With DFT-PBEsol, we obtain for a neutral Rh-on-P antisite (next to 3 Rh) in La2RhPtP2 [P3m1] (54-atom cell) a DOS within ~0.4 eV of E_F of 0.500 states/eV per atom. Calculations on Ga substituting for Al in Cu2Sb-type MnAlGe [P4/nmm] (1 in 8) with mBEEF yield a DOS within ~0.4 eV of E_F of 0.343 states/eV per atom, a spin polarisation in the vicinity of the Fermi level of 31.23 %, a cell spin magnetic moment of 18.67 μ_B and a highest spin moment of any atom of 2.545 μ_B. With DFT (r2SCAN), we obtain for InAu7Ge2 [I4/mmm] a DOS within ~0.4 eV of E_F of 0.344 states/eV per atom. Calculations on Ag on the Co site (AgCo) in AlCo₂Fe [Fm3̄m, No. 225] (12.5% Ag-doped) with hybrid DFT (HSE06) yield a DOS within ~0.4 eV of E_F of 0.184 states/eV per atom, a cell spin magnetic moment of 22.01 μ_B and a highest spin moment of any atom of 3.305 μ_B.